Computed values

Compound	Space group	Method	Result
Sr2SnBi4	I4/mmm	r2SCAN+rVV10	plasma frequency 5.99 eV; rms Fermi velocity 10.2 ×10⁵ m/s; resistivity times mean free path 14.7 ×10⁻¹⁶ Ω m²; lowest plasma frequency 4.09 eV; highest plasma frequency 6.75 eV; resistivity times mean free path along best axis 12.0 ×10⁻¹⁶ Ω m²
monoclinic As2AuPd8	C2/m	DFT-r2SCAN	permittivity at 633 nm (ε1) -4.5; permittivity at 633 nm (ε2) 18
monoclinic Cs2Hf2O5	C2/m	DFT-r2SCAN	energy above hull 39 meV/atom; cohesive energy 6.17 eV/atom; density 6.38 g/cm³; formation energy with spin-orbit coupling -3.024 eV/atom
triclinic As2O9Rb2W	P-1	DFT-r2SCAN	mean Bader basin volume (Rb) 27.1 Å³; mean Bader basin volume (W) 9.1 Å³; mean Bader basin volume (As) 7.8 Å³; mean Bader basin volume (O) 16.9 Å³
hexagonal Bi2CoSc6	P-62m	DFT-r2SCAN	site moments (Co) 1.10 μB
tetragonal CuNi2Zn	I4/mmm	DFT-r2SCAN	resistivity times mean free path along worst axis 8.55 ×10⁻¹⁶ Ω m²
orthorhombic Ca3Zn2	Immm	DFT-r2SCAN	permittivity at 633 nm (ε1) -12; permittivity at 633 nm (ε2) 9.2
monoclinic ordered BaSn0.5Ge0.5	P2_1/m	DFT-r2SCAN	unscreened plasma energy of free electrons 1.74 eV; least unscreened plasma energy over polarisations 0.81 eV; lowest plasmon 10.07 eV; sunlight absorbed by an opaque piece 60 %; daylight through a 10 nm film 32 %; width of hyperbolic range 0.00 eV